Computed values

Crystal & Space group & Theory & Net magnetic moment [μB/atom] \\
\hline
Nb$_{2}$CH & P3m1 & r2SCAN & 0.00 \\